Simulation summary

We ran HSE06-D3(BJ)//r²SCAN+rVV10 with a ωB97M-V cluster correction on the reaction O-Al(NMe2)2* + NH3 → O-Al(NH2)(NMe2)* + HNMe2 (co-reactant's ligand exchange; following O-H* + Al(NMe2)3 → O-Al(NMe2)2* + HNMe2; the grafted Al is bonded to one O and one OH of the surface) on α-cristobalite SiO2(101) with a single-silanol density of 4.9 nm⁻² (1.63 nm² cell) (remark: r2SCAN+rVV10 missed its lab check on barriers; a higher saddle may lie on the way; the saddle covers only a later part of the step) and found that its barrier height ΔE‡ referenced to the adsorbed reactant state is 0.11 eV and its barrier height measured from the separated reactants is -0.83 eV.

We ran r²SCAN+rVV10 on the etch step (*Ge)2(*GeH)Ge(SH) + HCl(g) → (*Ge)2GeCl(SH) + *GeH2 (HCl breaking the Ge-Ge dimer bond) on Ge(100)-(2×1), with one SH and one H on each dimer, and every SH on the same side of the row (at a site where one Ge atom starts bonded to S at 2.26, Ge at 2.45, Ge at 2.46, Ge at 2.50 Å, 1.28 nm² cell) (remark: this method missed its lab check on barriers; a lower path may exist) and found that its intrinsic barrier from the adsorbed state is 1.36 eV, its E_TS − E_separated reactants is 1.04 eV and its energy barrier for the back reaction is 1.45 eV.

When the ligand transfer F* + AlCl(CH3)2 → Cl* + AlF(CH3)2, which hands Cl to a top Zr atom (originally bonded to 5 F and 3 O; already with 2 Cl in place of as many F) on fluorinated monoclinic ZrO2(-111), with 18.0 F per nm² (1.33 nm² cell) is calculated with ωB97M-V//r²SCAN+rVV10 (remark: r2SCAN+rVV10 missed its lab check on barriers; the starting surface has a lower form; the surface is metastable, as it has a lower form), the intrinsic barrier from the adsorbed state is 0.78 eV, the E_TS − E_separated reactants is -0.72 eV and the reverse barrier from the adsorbed products is 0.32 eV.

We ran r²SCAN+rVV10 on the etch step (*Si)SiF3 + Cl(g) → *Si• + SiClF3(g) (Cl• breaking the last Si-Si back bond; once the site has reacted with 2 F2) on Si(111), with one F on each top Si atom (1.15 nm² cell) (remark: this method missed its lab check on barriers; an adsorbed atom starts beneath the surface; semilocal DFT tends to lower or remove radicals' barriers) and found that its intrinsic barrier from the adsorbed state is 0.12 eV.

When the reaction O-H* + InMe2(dmp) → O-InMe(dmp)* + CH4 (first ligand exchange; dmp = 3-dimethylaminopropyl) on hydroxylated bixbyite In2O3(111), with 3.4 bridging OH per nm² (1.78 nm² cell) is calculated with rev-vdW-DF2//r²SCAN+rVV10 (remark: r2SCAN+rVV10 missed its lab check on barriers; a higher saddle may lie on the way), the forward reaction barrier from the adsorbed state is 0.64 eV, the E_TS − E(separated reactants) is -0.56 eV, the reverse barrier from the adsorbed products is 1.18 eV and the energetic span δE, max(E_j − E_i) with state j after state i, desorption included is 0.64 eV.

We ran RPBE//r²SCAN+rVV10 on the reaction NH2N(CH3)2(g) → NH2* + N(CH3)2* (dissociative adsorption; NH2 goes to the N atom and N(CH3)2 to the Al atom) at two top atoms that face each other across a trough (bare Al and bare N) on bare AlN(10-10) (1.23 nm² cell) (remark: r2SCAN+rVV10 missed its lab check on barriers) and found that its barrier height ΔE‡ referenced to the adsorbed reactant state is 2.28 eV, its barrier height measured from the separated reactants is 0.70 eV and its backward energy barrier is 0.75 eV.

When the reaction O-H* + GaMe2(OiPr) → O-GaMe(OiPr)* + CH4 (first ligand exchange) on hydroxyl-terminated β-Ga2O3(010), 5.8 terminal OH and 5.8 bridging OH per nm² (1.37 nm² cell) is calculated with rev-vdW-DF2//r²SCAN+rVV10 (remark: r2SCAN+rVV10 missed its lab check on barriers; a higher saddle may lie on the way; other bonds change too), the forward reaction barrier from the adsorbed state is 1.39 eV, the E_TS − E(separated reactants) is -0.23 eV, the reverse barrier from the adsorbed products is 1.97 eV and the energetic span δE, max(E_j − E_i) with state j after state i, desorption included is 1.39 eV.

When the ligand transfer F* + BBr3 → Br* + BFBr2, which hands Br to a top La atom (originally bonded to 9 F) on LaF3(0001) facet (1.33 nm² cell) is calculated with rev-vdW-DF2//r²SCAN+rVV10 (remark: r2SCAN+rVV10 missed its lab check on barriers; a lower path may exist), the intrinsic barrier from the adsorbed state is 0.60 eV, the E_TS − E_separated reactants is -0.57 eV and the reverse barrier from the adsorbed products is 1.24 eV.

When the reaction SiH4(g) + H* → SiH3* + H2(g) (exchange with a surface group; the molecule's H atom bonds to the surface group's H atom, and the rest of the molecule stays on the surface) at a surface P atom on H-covered InP(001)-2×2 (one H on each dimer, 1.39 nm² cell) is calculated with RPBE//r²SCAN+rVV10 (remark: not checked against measurements), the forward reaction barrier from the adsorbed state is 1.24 eV, the E_TS − E(separated reactants) is 1.43 eV and the energetic span δE, max(E_j − E_i) with state j after state i, desorption included is 1.43 eV.

When the etch step *Al + *OH + HF(g) → *Al-F + H2O(g) (HF turning OH into H2O; once the site has reacted with 1 HF) on adsorbate-free (1-102) surface of alpha-phase Al2O3 (1.22 nm² cell) is calculated with RPBE//r²SCAN+rVV10 (remark: not checked against measurements; a lower path may exist), the ΔE‡ relative to the adsorbed reactants is 0.83 eV, the energy of the transition state with respect to the infinitely separated reactants is -0.01 eV and the reverse barrier from the adsorbed products is 0.31 eV.

When the reaction Ga(CH3)3(g) → Ga(CH3)2* + CH3* (dissociative adsorption) at two atoms of one trimer (bare As and bare As) on clean (111)B surface of InAs with 2×2 reconstruction (1.92 nm² cell) is calculated with RPBE//r²SCAN+rVV10 (remark: r2SCAN+rVV10 missed its lab check on barriers), the forward reaction barrier from the adsorbed state is 1.59 eV, the E_TS − E(separated reactants) is 1.87 eV and the overall activation energy, largest rise from any state to a later one is 1.87 eV.

We ran rev-vdW-DF2//r²SCAN+rVV10 on the reaction F* + H* → HF(g) (recombinative desorption) at two neighbouring top atoms (C-F and C-H) on otherwise H-covered 4H-SiC(000-1) (0.98 nm² cell) (remark: r2SCAN+rVV10 missed its lab check on barriers; a spin crossing wasn't calculated) and found that its E_a is 2.78 eV, its reverse barrier from the adsorbed products is 0.30 eV and its overall barrier height including desorption, max(E_j − E_i) over all states i and later states j is 2.93 eV.

We ran RPBE//r²SCAN+rVV10 on the reaction C2H5* + H* → C2H6(g) (recombinative desorption) at two top atoms that face each other across a trough (Ga-C2H5 and P-H) on otherwise clean GaP(110) surface (1.25 nm² cell) (remark: r2SCAN+rVV10 missed its lab check on barriers) and found that its E_a is 1.25 eV and its reverse barrier from the adsorbed products is 1.93 eV.

We ran ωB97M-V//r²SCAN+rVV10 on the reaction B(C2H5)3(g) → B(C2H5)2* + C2H5* (dissociative adsorption; B(C2H5)2 goes to the N atom and C2H5 to the Ga atom) at two top atoms that face each other across a trough (bare Ga and bare N) on clean GaN (10-10) (1.32 nm² cell) (remark: r2SCAN+rVV10 missed its lab check on barriers) and found that its forward reaction barrier from the adsorbed state is 0.50 eV, its E_TS − E(separated reactants) is -1.18 eV, its activation energy for the back reaction is 0.85 eV and its overall activation energy, largest rise from any state to a later one is 0.50 eV.

When the etch step (*Ge)2GeCl2 + HCl(g) → (*Ge)GeCl3 + *GeH (HCl breaking the Ge-Ge back bond; once the site has reacted with 1 HCl) on Cl-terminated Si0.5Ge0.5(100)-(2×1) with one Cl per dimer atom (at the Ge that starts bonded to Cl at 2.17, Cl at 2.18, Ge at 2.45 and Ge at 2.46 Å, whose 2.46 Å bond breaks, 1.22 nm² cell) is calculated with RPBE//r²SCAN+rVV10 (remark: r2SCAN+rVV10 missed its lab check on barriers; includes the strain of a crowded layer; one random arrangement of the alloy), the ΔE‡ relative to the adsorbed reactants is 1.85 eV, the energy of the transition state with respect to the infinitely separated reactants is 1.91 eV, the energy barrier for the reverse reaction is 1.47 eV and the overall activation energy (maximum energy increase from any state to any subsequent state) is 1.91 eV.

When the reaction PH3(g) + Cl* → PH2* + HCl(g) (exchange with a surface group; the molecule's H atom bonds to the surface group's Cl atom, and the rest of the molecule stays on the surface) at a surface Ga atom at the trench's edge on β2(2×4) reconstruction of otherwise bare GaAs(001) (a neighbouring As bears H, 2.55 nm² cell) is calculated with r²SCAN+rVV10 (remark: not checked against measurements; a higher saddle may lie on the way; the barrier may be largely the molecule's release from another site), the forward reaction barrier from the adsorbed state is 2.10 eV, the E_TS − E(separated reactants) is 1.12 eV and the reverse barrier from the adsorbed products is 0.40 eV.

When the reaction O-Zr(C5H5)(NMe2)2* + H2O → O-Zr(C5H5)(NMe2)(OH)* + HNMe2 (co-reactant's ligand exchange; following O-H* + ZrCp(NMe2)3 → O-Zr(C5H5)(NMe2)2* + HNMe2; the grafted Zr is bonded to two O and one OH of the surface) on hydroxylated monoclinic HfO2(001) surface bearing 7.6 bridging OH per nm² (1.06 nm² cell) is calculated with r²SCAN+rVV10 (remark: this method missed its lab check on barriers; a higher saddle may lie on the way; the barrier may be largely the molecule's release from another site), the barrier height ΔE‡ referenced to the adsorbed reactant state is 0.82 eV, the barrier height measured from the separated reactants is -0.18 eV and the reverse barrier from the adsorbed products is 1.09 eV.

We ran ωB97M-V//r²SCAN+rVV10 on the reaction HfCl4 → HfCl3* + Cl* (dissociative adsorption) on bare monoclinic WO3(001) (1.08 nm² cell) (remark: r2SCAN+rVV10 missed its lab check on barriers; the saddle may be that of another motion) and found that its forward reaction barrier from the adsorbed state is 0.44 eV, its E_TS − E(separated reactants) is -1.09 eV, its activation energy for the back reaction is 0.17 eV and its overall activation energy, largest rise from any state to a later one is 0.44 eV.

We ran r²SCAN+rVV10 on the ligand transfer O* + GeF4 → O-GeF3* + F*, which hands F to a top Mg atom (originally bonded to 5 O) on bare MgO(100) (1.41 nm² cell) (remark: not checked against measurements; a lower path may exist; the saddle may be that of another motion) and found that its intrinsic barrier from the adsorbed state is 2.29 eV, its E_TS − E_separated reactants is -0.18 eV and its energy barrier for the back reaction is 0.03 eV.

When the ligand transfer Cl* + HCOOH → HCOO* + HCl, which hands HCOO to a top Cu atom (originally bonded to 3 Cl) on CuCl(110) facet (1.60 nm² cell) is calculated with RPBE//r²SCAN+rVV10 (remark: r2SCAN+rVV10 missed its lab check on barriers; a lower path may exist; the whole slab distorted, so it may not be the real surface), the intrinsic barrier from the adsorbed state is 1.38 eV, the E_TS − E_separated reactants is 1.40 eV and the reverse barrier from the adsorbed products is 0.52 eV.